According to PBE+D3, monoclinic Ga₂O₃(100) (17.9 Å slab) (remark: doubtful: it includes the strain energy of another functional's geometry) has a surface formation energy of 0.68 J/m^2.
At the PBEsol level, half-Heusler LuNiSb(110) (10.9 Å slab) shows a surface formation energy of 1.53 J/m^2.
According to PET-OMat-S (machine-learned potential), PbSnSSe(112̄0) [R3m, #160] (4.2 Å slab) has a surface formation energy of 0.13 J/m^2.
According to PET-OMat-S (machine-learned potential), GaAlNAs(112̄0) [P3m1, #156] (3.5 Å slab) has a surface formation energy of 0.04 J/m^2.
At the PBE level, HfSi₂(100) [Fddd, #70] (6.3 Å slab) (remark: doubtful: it includes the strain energy of another functional's geometry) shows a surface formation energy of 1.99 J/m^2.
At the PBEsol level, the (100) surface of InAl2P3 [Imm2] (7.9 Å film) shows a surface formation energy of 0.86 J/m^2.
According to PBE, MnNiP(010) [Pnma, #62] (5.2 Å slab) has a surface formation energy of 1.67 J/m^2.
According to PET-MAD-S 1.6 (machine-learned potential), NbW(010) [Cmmm, #65] (9.0 Å slab) has a surface formation energy of 2.81 J/m^2.
At the LDA level, TiMoN(110) [I4₁md, #109] (5.9 Å slab) (remark: doubtful: it includes the strain energy of another functional's geometry) shows a surface formation energy of 3.12 J/m^2.
According to PET-OMat-S+D3(BJ) (machine-learned potential), InAl₂N₃(112̄0) [P3m1, #156] (8.1 Å slab) has a surface formation energy of 1.93 J/m^2.
According to PBE, InGaAl₂N₄(112̄0) [P3m1, #156] (4.9 Å slab) has a surface formation energy of 1.64 J/m^2.
According to CHGNet 0.3.0+D3(BJ) (machine-learned potential), Al₂GaP₂As(112̄0) [P3m1, #156] (7.9 Å slab) has a surface formation energy of 0.70 J/m^2.